Ca$_2$Cu$_3$O$_5$(100) surface [Cmmm, #65] (3.8-Å-thick slab) was studied in HISS, where its theoretical band gap equals 0.00 eV.